- substitutional C on an O site near the amorphous HfO2/amorphous InGaZnO4 interface, 3.7 Å deep in a-InGaZnO4, measured from interface 2: HISS (remark: one site in one model; a metastable level in HSE06; includes a wider rearrangement of the stack; an unsure charge correction; the same calculation in HSE06 missed its lab check) E(+5/+4) − EV, with EV of amorphous InGaZnO4 1.44 eV
- the aqueous reaction SiHF2(SiH3) + NH2OH → SiHF2(ONH2) + SiH4, undissociated molecules at 1 mol/L in pure water, no explicit solvent: PBE0-D3(BJ)/SMD//B3LYP-D4 (remark: checked against only a few measurements) Gibbs free energy change for the reaction at 25 °C -96.1 kJ/mol
- Ru48W12N40 as a non-crystalline solid, melt-quenched, static structure: LDA + Kubo-Greenwood on PBEsol geometries (remark: the same calculation in r2SCAN missed its lab check on glasses; a learned potential made the glass) residual dc resistivity 193 μΩ cm
- Ge4Se3S (space group P-1), interstitial titanium atom, ordered alloy, elemental reference states for all atomic chemical potentials: rev-vdW-DF2 with HSE06 band edges (remark: a lower state may be missing; not checked against measurements) defect formation energy with EF halfway between the VBM and CBM 0.50 eV, favoured charge state with the Fermi energy at the middle of the band gap 2 e
- (CH3)3CNH2* → CH3C(CH2)(CH3)NH2* + H* on Ru(0001) already carrying 4.9 × 10¹⁴ C2H5/cm², in-plane cell area 1.02 nm²: optB88-vdW//rev-vdW-DF2 (remark: the same calculation in rev-vdW-DF2 missed its lab check on clean surfaces' barriers; the layer rearranges into a higher form than its reference, and a lower one may exist; the layer has a lower arrangement that the search missed; the search may have missed a lower arrangement of the layer) transition-state energy relative to the adsorbed reactant 0.87 eV
- amorphous Ga-Zn oxide (Ga:Zn = 5:1), O atom (neighbours Ga at 1.81 Å (which has 4 O), Zn at 1.88 Å (3 O), Zn at 1.96 Å (4 O)), defect-free, quenched sample 6, 1 eV broadening, energy scale calibrated to ZnO's measured peak: r2SCAN with a full core hole (remark: not checked against measurements; a learned potential made the glass) peak absorption cross section at the oxygen K edge (1st peak out of 4) 0.93 Mb, O K-edge XANES peak height (absolute cross section, 2nd of 4 peaks) 1.13 Mb, O K-edge XAS peak height (absolute cross section, 3rd of 4 peaks) 0.69 Mb, photoabsorption cross-section σ at O K-edge peak 4 of 4 0.38 Mb
- amorphous In-Ga-Zn oxide (In:Ga:Zn = 2:3:1), Zn atom (bonded to 4 O at 1.85 to 2.02 Å), defect-free, quenched sample 7: r2SCAN with semicore states (remark: such values missed their lab check; a learned potential made the glass) ⁶⁷Zn quadrupole coupling constant (C_Q) -18.9 MHz
- free-standing (-111) slab of monoclinic (P21/c) ZrO2 with 6 cation layers, with 2 H2O taken up on each face, doped with 2 N for O and 1 O vacancy per 44 Å² cell, dopants in the outermost cation layer: r2SCAN+rVV10 (remark: not checked against measurements) mean number of cations bound to NH2 2, mean bond length of NH2 2.33 Å, mean Bader charge of NH2 -0.64 e, shortest interatomic distance d(N–N) 3.66 angstrom, closest N-to-O-vacancy distance 3.37 angstrom, mean bond-vector change far from the dopant atoms 0.00 angstrom
- niobium mononitride (space group Fm-3m), (110)[1-10] shear superimposed on a constant hydrostatic tensile stress of 2 GPa, other stress components relaxed, stress and strain relative to the hydrostatic state: RPBE (remark: in r2SCAN the structure is unstable, or nearly so, even before it's strained) true stress in shear at 21% strain 20.3 GPa, true stress in shear at 24.5% strain 18.7 GPa
- amorphous phase of In-Ga-Zn-O with 10:1:1 cation stoichiometry, O atom (bonded to 4 In at 2.18 to 2.24 Å), quenched structure 7, no defects: LAK on r2SCAN geometries (remark: such values missed their lab check; a learned potential made the glass) C_Q (e²qQ/h) of ¹⁷O -3.44 MHz
- magnesia, complex formed by an interstitial hydrogen atom and a boron substitutional on magnesium, charge +1, spin 1/2, about Cs symmetry, nucleus: O with 1 H at 1.15 Å and 5 Mg at 2.12 to 2.14 Å, 2.62 Å from the atom with the most spin: r2SCAN on HSE06 geometries (remark: this charge is never the stable one) ¹⁷O CQ -4.93 MHz, Voronoi spin population of the atom 0.157 electrons
- the intermediate in the aqueous cleavage of the Ge-Si bond of GeH2F-SiH3 (a cluster model of SiGe) by F⁻, 3 further explicit waters, etchant at 1 mol/L, direct path with no adduct; at this point: with the bond broken and a new group on the center: ωB97M-V/SMD//B3LYP-D4 net atomic charge of the germanium centre from intrinsic atomic orbitals 1.26 e, net atomic charge of the leaving Si from IAO population analysis -0.27 e, Wiberg index of the Ge–O bond just formed 0.36
- α-cristobalite SiO2(101) with 4.9 Cl per nm², one impact of a neutral 25 eV Ar atom, incident along the normal, on a line that passes 1.52 Å from Cl 1.5 Å above the top and 1.48 Å from Si 0.5 Å below the top, slab at 0 K, depths below the host's highest atom, negative above it: r2SCAN molecular dynamics (remark: one trajectory, not a mean) shortest projectile–atom distance in the 34 fs snapshot 2.30 angstrom, shortest projectile–atom distance in the 42 fs snapshot 2.39 angstrom, shortest projectile–atom distance in the 58.5 fs snapshot 2.17 angstrom, shortest projectile–atom distance in the 83.8 fs snapshot 2.19 angstrom, shortest projectile–atom distance in the 115.4 fs snapshot 2.16 angstrom, shortest projectile–atom distance in the 198.5 fs snapshot 2.58 angstrom
- CoSi2 (space group Fm-3m), Ir on Si's site: r2SCAN (remark: not checked against measurements) Ir impurity formation energy, referenced to bulk Ir and bulk Si 0.74 eV
- indium gallium zinc oxide (space group R3m), iridium substitutional on indium, ordered supercell, charge state 0, 1E+20 defects/cc, isotropic average: PBEsol (partly with r2SCAN force constants) + T-matrix and Boltzmann transport (remark: the same calculation in r2SCAN missed its lab check; the real, disordered material conducts heat much less well; probably a little high, from the phonon mesh) suppression of the phonon thermal conductivity at 300 K 5.6 %, 1/κ_defective − 1/κ_pristine at 300 K 2.6 m K/kW
- amorphous phase of In-Ga-Zn-O with 3:2:1 cation stoichiometry, O atom (neighbours Ga at 1.97 Å (which has 4 O), Zn at 1.99 Å (4 O), In at 2.18 Å (5 O), In at 2.22 Å (6 O); 2.63 Å from the defect) at an O vacancy holding one H (charge +1; as H on metal; the missing O was bonded to 1 In, 1 Ga and 1 Zn; nearest metals Ga at 1.7 Å, In at 2.0 Å, Zn at 3.2 Å, Ga at 3.2 Å and In at 3.7 Å): r2SCAN (remark: such values missed their lab check; a learned potential made the glass; includes a lasting rearrangement of the glass) C_Q (e²qQ/h) of ¹⁷O 1.86 MHz, ηQ 0.61